DFT results

Calculations on YAl3O6 in R3 (-2.4% uniaxial strain along [0001]) with DFT (LDA) yield an a of 5.003 Å, a unit-cell parameter c of 12.72 Å, a D$_{calc}$ of 4.804 g/cm3, an average nearest-neighbor distance ⟨d$_{NN}$⟩ of 1.884 Å, a d$_{min}$(Y–first shell) of 2.126 Å and a maximum distance from Y to its first-shell neighbors of 2.126 Å. Calculations on HfZrCu$_2$Si$_4$ in P4mm (-1% biaxial strain in the (001) plane) with DFT-PBE yield an a of 3.663 Å, a unit-cell parameter c of 9.124 Å, a D$_{calc}$ of 6.906 g/cm3, an average nearest-neighbor distance ⟨d$_{NN}$⟩ of 2.538 Å, a d$_{min}$(Hf–first shell) of 2.722 Å and a maximum distance from Hf to its first-shell neighbors of 3.028 Å. Calculations on Ga$_3$AlSb$_4$ in Amm2 with DFT (LDA) yield an a of 4.302 Å, a cell length b of 8.597 Å, a unit-cell parameter c of 12.13 Å, a D$_{calc}$ of 5.353 g/cm3, an average nearest-neighbor distance ⟨d$_{NN}$⟩ of 2.627 Å and a d$_{min}$(Ga–first shell) of 2.622 Å. Calculations on Bi$_5$SbSe$_6$ in P3m1 with PBE+D3(BJ) yield an a of 4.196 Å, a unit-cell parameter c of 22.57 Å, a D$_{calc}$ of 7.914 g/cm3, an average nearest-neighbor distance ⟨d$_{NN}$⟩ of 2.922 Å, a d$_{min}$(Se–first shell) of 2.823 Å and a maximum distance from Se to its first-shell neighbors of 3.085 Å. With DFT-PBEsol, we obtain for Co$_3$NiSi$_4$ in R3 an a of 6.215 Å, a unit-cell parameter c of 7.649 Å, a D$_{calc}$ of 6.771 g/cm3, an average nearest-neighbor distance ⟨d$_{NN}$⟩ of 2.306 Å, a d$_{min}$(Ni–first shell) of 2.329 Å and a maximum distance from Ni to its first-shell neighbors of 2.709 Å. With DFT-PBEsol, we obtain for Pb$_3$Ru$_2$S$_7$ in C2/m (at 1 GPa) an a of 6.091 Å, a cell length b of 6.257 Å, a unit-cell parameter c of 13.13 Å, a D$_{calc}$ of 7.182 g/cm3, an average nearest-neighbor distance ⟨d$_{NN}$⟩ of 2.468 Å and an average first-shell bond length around the Pb site of 3.252 Å. With DFT-PBEsol, we obtain for Ga$_3$As$_2$Sb in P3m1 an a of 4.114 Å, a unit-cell parameter c of 10.08 Å, a D$_{calc}$ of 5.402 g/cm3 and an average nearest-neighbor distance ⟨d$_{NN}$⟩ of 2.480 Å. With DFT-PBE, we obtain for Ta$_3$NbO$_{10}$ in Pm an a of 3.927 Å, a cell length b of 3.863 Å, a unit-cell parameter c of 13.10 Å, a D$_{calc}$ of 6.651 g/cm3, an average nearest-neighbor distance ⟨d$_{NN}$⟩ of 1.902 Å and an angle β between the conventional lattice vectors a and c of 90.05 deg. Calculations on TiWRu$_2$ in P4/mmm with DFT-PBEsol yield an a of 2.949 Å, a unit-cell parameter c of 6.582 Å, a D$_{calc}$ of 12.58 g/cm3 and an average nearest-neighbor distance ⟨d$_{NN}$⟩ of 2.623 Å. With DFT-PBE, we obtain for Li2TiWO6 in R3 (+1.2% uniaxial strain along [0001]) an a of 5.096 Å, a unit-cell parameter c of 13.88 Å, a D$_{calc}$ of 5.451 g/cm3, an average nearest-neighbor distance ⟨d$_{NN}$⟩ of 1.889 Å, a d$_{min}$(O–first shell) of 1.841 Å and a maximum distance from O to its first-shell neighbors of 2.269 Å. Calculations on Cd$_5$HgS$_6$ in Cm (+1% biaxial strain in the (001) plane) with DFT-PBEsol yield an a of 21.67 Å, a cell length b of 4.176 Å, a unit-cell parameter c of 7.101 Å, a D$_{calc}$ of 5.246 g/cm3, an average nearest-neighbor distance ⟨d$_{NN}$⟩ of 2.534 Å and a d$_{min}$(Cd–first shell) of 2.531 Å. Calculations on NbOTe in Pmn2$_1$ (at 5 GPa) with DFT-PBEsol yield an a of 3.502 Å, a cell length b of 5.253 Å, a unit-cell parameter c of 5.524 Å, a D$_{calc}$ of 7.729 g/cm3, an average nearest-neighbor distance ⟨d$_{NN}$⟩ of 2.268 Å and a d$_{min}$(O–first shell) of 2.022 Å. Calculations on SiO2 in Fd-3m with DFT-PBEsol yield an a of 7.435 Å, a D$_{calc}$ of 1.942 g/cm3 and an average nearest-neighbor distance ⟨d$_{NN}$⟩ of 1.610 Å. Experimentally, it has a = 7.17 Å (β-cristobalite, cubic cell description) and a density of 2.2 g/cm³ (β-cristobalite (high), high-temperature phase). With DFT-PBEsol, we obtain for TaNbV$_2$O$_{10}$ in P4 (+2.4% uniaxial strain along [001]) an a of 6.763 Å, a unit-cell parameter c of 4.098 Å, a D$_{calc}$ of 4.746 g/cm3, an average nearest-neighbor distance ⟨d$_{NN}$⟩ of 1.734 Å, a d$_{min}$(Ta–first shell) of 1.818 Å and a maximum distance from Ta to its first-shell neighbors of 2.280 Å. Calculations on SnGeO$_2$ in Cmc2$_1$ (at 1 GPa) with rev-vdW-DF2 yield an a of 4.663 Å, a cell length b of 4.873 Å, a unit-cell parameter c of 11.23 Å, a D$_{calc}$ of 5.813 g/cm3, an average nearest-neighbor distance ⟨d$_{NN}$⟩ of 1.986 Å and a d$_{min}$(Sn–first shell) of 2.155 Å. Calculations on Ta$_4$CrGe$_2$Si in I4/mcm with DFT-PBE yield an a of 10.07 Å and a unit-cell parameter c of 4.959 Å.